Computed values

indium gallium zinc oxide (space group P2/m), substitutional phosphorus impurity at the oxygen site, Ga and Zn ordered in rows, charge +2, spin 1/2, on the O site with 2 Ga and 2 Zn at a mean 2.03 Å, about C1 symmetry, nucleus: In with 6 O at 2.06 to 2.38 Å, 3.06 Å from the atom with the most spin | r2SCAN on HSE06 geometries (remark: this charge is never the stable one) | quadrupolar coupling constant C$_{Q}$ of ¹¹⁵In: 202 MHz | Voronoi atomic spin population ρ: 0.006 electrons